DFT results

## SnSiGe₂ in P3m1
DFT-PBE results
DOS within ~0.4 eV of E_F: 0.112 states/eV per atom

## MoN in P6₃/mmc, neutral molybdenum monovacancy (V_{Mo}) (site 1 of 2), 32-atom simulation cell, N-rich chemical potentials
DFT-PBEsol results
remark: doubtful
E_form: 0.20 eV

## SnGeSiN₄ in I2₁2₁2₁, aluminum dopant on a tin site (Al_{Sn}), 1-in-4 replacement
DFT-PBE results
net μ_spin per cell: 1 μ_B
maximum spin magnetic moment on a single atom: 0.107 μ_B

## Sn₃SiC₄ in P4̄3m
PET-OMAD-S (machine-learned potential) results
bulk modulus: 148 GPa

## Mg2PBr in R3m, (11-20) surface, 4.2 Å film
HSE06@PBE results
calculated lowest direct bandgap: 2.864 eV

## hexagonal close-packed Y (112̄0) surface, slab thickness = 10.8 Å
PET-MAD-S 1.6 (machine-learned potential) results
E_surf: 1.14 J m⁻²

## Hf₂GaSb₃ in P4̄m2, neutral antimony monovacancy (V_{Sb}) (9-fold site), vs. pure elements, 24 atoms/cell
DFT-PBE results
remark: doubtful: it includes the strain energy of another functional's geometry
E_form: 2.74 eV

## LaSO (110) surface in Cmce, slab thickness = 10.7 Å
DFT-PBEsol results
E_vac − E_CBM: 1.83 eV

## HfTiS₄ in P3̄m1
DFT (LDA) results
calculated energy gap between occupied and unoccupied states: 0.028 eV

## AuIn in P4/mmm
DFT (r2SCAN) results
DOS within ~0.2 eV of E_F: 0.281 states/eV per atom
average Fermi velocity: 12.27 10⁵ m/s

## Ti₂TaNbC₄ in Cm
DFT (r2SCAN) results
DOS within ~0.4 eV of E_F: 0.282 states/eV per atom

## MgSn3O4 in Amm2, sheet, 1 layer
RPBE+D3 results
remark: doubtful: it includes the strain energy of another functional's geometry
ΔH_f: -1.41 eV atom⁻¹